Calculations on rhodium replacing silicon in 3C-silicon carbide with HSE06 yield a shortest Rh–C bond length, q = +1 of 1.96 angstrom, an off-center distance of the Rh dopant, charge state +1 of 0.01 angstrom, a shortest Rh–C bond length, q = 0 of 1.99 angstrom, an off-center distance of the Rh dopant, charge state 0 of 0.01 angstrom, a shortest Rh–C bond length, q = -1 of 2.02 angstrom and an off-center distance of the Rh dopant, charge state -1 of 0.01 angstrom.